Calculated properties

Calculations on pyrite-type osmium(IV) sulfide (110) (terminated by S over Os₂S₂) with r²SCAN yield a S surface-atom displacement along the outward normal, referenced to the slab center of -0.12 angstrom.
With r2SCAN+rVV10, we obtain for the (10-1) surface of Sn2Se3S in P-1 (ending in Se (out of Sn2Se3) over S, Sn2Se2 (out of Sn2Se3) and Sn2Se3) a Se surface-atom displacement along the outward normal, referenced to the slab center of -0.30 angstrom.
Calculations on PMW (210) in No. 225 (terminated by half a layer of Pb₂O₂ over MgWO₄) with r²SCAN yield an O surface-atom displacement along the outward normal, referenced to the slab center of 0.58 angstrom and a Pb surface-atom displacement along the outward normal, referenced to the slab center of -0.24 angstrom.
With r²SCAN, we obtain for FeIr₂ (021) in No. 63 (terminated by Fe over Ir) a Fe surface-atom displacement along the outward normal, referenced to the slab center of -0.17 angstrom.
Calculations on CeOs₂B₂ (001) in No. 70 (terminated by Os over CeB₂) with r²SCAN yield an Os surface-atom displacement along the outward normal, referenced to the slab center of -0.23 angstrom.
With r²SCAN, we obtain for strontium metasilicate (001) in No. 19 (terminated by O over Sr) an O surface-atom displacement along the outward normal, referenced to the slab center of -0.09 angstrom.
With r²SCAN, we obtain for Li₂MgBr₄ (201) in No. 65 (terminated by Li₂MgBr₄ over Li₂MgBr₄) a Mg surface-atom displacement along the outward normal, referenced to the slab center of -0.24 angstrom and a Li surface-atom displacement along the outward normal, referenced to the slab center of -0.16 angstrom.
Calculations on Ruddlesden-Popper Sr₂MnO₄ (100) (terminated by Sr₂MnO₄ over Sr₂MnO₄) with r2SCAN+U yield a Sr surface-atom displacement along the outward normal, referenced to the slab center of -0.10 angstrom and a Mn surface-atom displacement along the outward normal, referenced to the slab center of 0.14 angstrom.
With r²SCAN, we obtain for the (110) surface of CoPt3 in Pm-3m (ending in half a plane of CoPt over 2 Pt) a Co surface-atom displacement along the outward normal, referenced to the slab center of -0.27 angstrom and a Pt surface-atom displacement along the outward normal, referenced to the slab center of -0.17 angstrom.
With r²SCAN, we obtain for TaRhP (001) in No. 62 (terminated by Rh over P) a Rh surface-atom displacement along the outward normal, referenced to the slab center of -0.18 angstrom.
With r²SCAN, we obtain for the (110) surface of RuSi2 in Cmce (ending in Si over Si and Si) a Si surface-atom displacement along the outward normal, referenced to the slab center of -0.24 angstrom.
Calculations on weberite-type Gd₃NbO₇ (011) in No. 20 (terminated by O over O and O) with r²SCAN yield an O surface-atom displacement along the outward normal, referenced to the slab center of 0.01 angstrom.
Calculations on Zn₃SeS₂ (010) in No. 9 (terminated by Zn₂SeS over Zn₂S₂) with r²SCAN yield a Zn surface-atom displacement along the outward normal, referenced to the slab center of -0.45 angstrom, a Se surface-atom displacement along the outward normal, referenced to the slab center of 0.19 angstrom and a S surface-atom displacement along the outward normal, referenced to the slab center of 0.08 angstrom.
Calculations on the (103) surface of HfNi2Si2 in I4/mmm (ending in Ni over Si) with r²SCAN yield a Ni surface-atom displacement along the outward normal, referenced to the slab center of -0.28 angstrom.
Calculations on Ti₃AlN (130) in No. 63 (terminated by Al over 3 Ti) with r²SCAN yield an Al surface-atom displacement along the outward normal, referenced to the slab center of -0.01 angstrom.
With r²SCAN, we obtain for Cu₇Ag (010) in No. 65 (terminated by half a layer of CuAg over 2 Cu) an Ag surface-atom displacement along the outward normal, referenced to the slab center of 0.03 angstrom and a Cu surface-atom displacement along the outward normal, referenced to the slab center of -0.25 angstrom.